First-principles data

With r2SCAN, we obtain for a (001)-oriented surface of Au₂EuSi₂ (I4/mmm) (a half layer of Au termination above Si) a surface energy per unit area of 1.27 J/m².
With r2SCAN+rVV10 with HSE06 band edges, we obtain for a Se antisite on the Sn site (Se_{Sn}) in Sn₂Zr₃Se₈ (C2/m) (at the defect's most favorable μ limit) (remark: further charges may be stable) a midgap formation energy of 1.18 eV.
Calculations on a self-trapped hole in Ca₅SrS₆ (C2/m) with r2SCAN (remark: no self-trapped carrier was found) yield a polaron self-trapping energy of 0.00 eV.
Calculations on As on the P site (As_{P}) in RhSbP (P2₁/c) (at the defect's most favorable μ limit) with r2SCAN with HSE06 band edges yield a midgap formation energy of 0.11 eV.